Calculated properties

compound  space group  case  functional  remark  surface formation energy [J/m2]
Gd₃Pt(021) surface  Pnma, #62  -  r2SCAN  -  1.0
Ca₃CrS₅(0001) surface  P6₃/mcm, #193  -  r2SCAN  -  0.7
ZrGeO₄(001) surface  I4₁/a, #88  -  r2SCAN  -  1.1
Tc₈Co(211) surface  I4/mmm, #139  -  r2SCAN  -  2.8
ordered chalcopyrite ZnSnP₂(213) surface  -  -  r2SCAN  may be polar  1.0
La₂NiP₂(112̄8) surface  P6₃/mmc, #194  ISPIN = 1  PBEsol  -  1.1
Ti3Al2  I4/mmm  (105) surface  r2SCAN  -  1.8
Sb₃SiSe₆(112̄3) surface  R3, #146  -  r²SCAN+rVV10  -  0.2
Y₃Pd₂Si₃(130) surface  Cmcm, #63  -  r2SCAN  -  1.4
DyIr₂Si₂(101) surface  P4/nmm, #129  -  r2SCAN  -  1.9
Ca₅Ge₂N₆(111) surface  C2/c, #15  -  r2SCAN  -  1.1
Fe8Co  I4/mmm  (631) surface  r2SCAN  -  2.7
Sr₄Zn(110) surface  I4/mmm, #139  -  r2SCAN  -  0.4
antiperovskite Ti₃TlN(111) surface  -  -  r2SCAN  -  1.8
Fe₁₃Ge₂(011) surface  P1̄, #2  -  r2SCAN  -  2.1
Ti₄TaC₄(001) surface  I4/m, #87  -  r2SCAN  -  1.9
SbAs3Te6  Cm  (100) surface  r2SCAN  -  0.1
Y₃AlSe₆(221) surface  Cmc2₁, #36  -  r²SCAN+rVV10  -  0.7
C40 CrSi2  P6222  (11-20) surface, no spin  r2SCAN  -  2.3
InSb₃S₆(101̄7) surface  R3m, #160  -  r²SCAN+rVV10  -  0.4
ErIrGe  Pnma  (210) surface  r2SCAN  -  1.4
Sr₂CaReO₆(102̄) surface  P2₁/c, #14  -  r2SCAN  -  1.2
Na₂TeO₃(012) surface  P2₁/c, #14  -  r2SCAN  -  0.3
rhombohedral Y₂Fe₁₇(011̄2) surface  -  -  r2SCAN  -  2.1